Q: What does PBE0-D3(BJ)//ωB97X-D3(BJ) give for gaseous Ru((CH3)3CNH)Cl3?
A: The energy of the triplet relative to the singlet is 25.2 kJ/mol.

Task: estimate the ωB97M-V//ωB97X-D3(BJ) result for gaseous IrH(acac)Cl (acac: acetylacetonate).
Answer: energy of the triplet relative to the singlet 35.6 kJ/mol